First-principles data

According to r2SCAN, Sc5MgBi3 [P63/mcm] has a volume of 23.7 Å³/atom.